{"compound": "diamond cubic Si", "space_group": "Fd-3m", "system": "substitutional zinc, ground-state configuration in each charge state", "method": "HSE06", "double acceptor level (2-/-) above E_v [eV]": 0.65, "∂(ε(-1/-2) − E_VBM)/∂P [meV/GPa]": -4, "pressure derivative of the (-1/-2) level depth below the conduction-band minimum [meV/GPa]": -14, "measured": "Si (Fd-3m): defect level above the valence band 316 meV, or 0.316 eV (single crystal, for Zn, double acceptor, 0/- transition, thermal activation energy, capacitance and current transients)"}
{"compound": "C", "space_group": "Fd-3m", "system": "Ga on C's site next to a vacancy of C, in the lowest form on its migration path", "method": "r2SCAN", "remark": "depends on the cell's size; this method missed its lab check", "relaxation volume for q = -2, E_F at the VBM [Å³]": 5.9, "V_rel (q = -2, E_F = CBM) [Å³]": 4.2}